Formula  Symmetry  Case  Theory  Remark  Result
rhombohedral ordered InP₀.₅As₀.₅  No. 160  -  GFN1-xTB (tight binding)  -  atomic volume 27.2 Å3/atom
orthorhombic hafnium nickel silicide HfNiSi₂  No. 31  -  DFT (PBE)  -  average DOS within approximately ±0.2 eV of the Fermi level 0.293 states/eV per atom
MoTiSe3Te  P21/m  on the lattice of HfTiSe3Te  r2SCAN+rVV10  -  average DOS within approximately ±0.4 eV of the Fermi level 0.371 states/eV per atom
tetragonal ordered Sn₀.₁Si₀.₄Ge₀.₅  No. 82  -1.6% uniaxial strain along [001]  r2SCAN meta-GGA  -  atomic volume 22.4 Å3/atom
cubic Co₄Mn₃Al intermetallic  No. 229  -  MACE-MPA-0 (machine-learned potential)  -  bulk elastic modulus 185 GPa
BaCaZr2O6  Imm2  -  MACE-MPA-0 (machine-learned potential)  -  atomic volume 14.5 Å3/atom
orthorhombic titanium tantalum silicide TiTaSi₄  No. 22  -  PW91  -  theoretical band-gap energy 0.00 eV
rhombohedral HgSnAsBi  No. 160  -  DFT-LDA  -  ΔEf 0.17 eV atom⁻¹
trigonal WMoSTe₃  No. 156  +1% biaxial strain in the (0001) plane  rev-vdW-DF2  -  energy difference ΔE with respect to the unstrained lattice 2.401 meV atom⁻¹; average in-plane stress (σxx + σyy)/2 (tensile > 0) 1.711 GPa
Ga6NP3Sb2  P3m1  -  r2SCAN meta-GGA  doubtful  average DOS within approximately ±0.4 eV of the Fermi level 0.062 states/eV per atom
Cd2ZnSeTe2  Imm2  +2% biaxial strain in the (100) plane  SevenNet-0 (machine-learned potential)  -  energy difference ΔE with respect to the unstrained lattice 4.637 meV atom⁻¹; average in-plane stress (σxx + σyy)/2 (tensile > 0) 1.165 GPa
monoclinic scandium indium aluminum nitride Sc₂InAlN₄  No. 10  -  DFT (PBEsol)  -  me* 0.50 m_0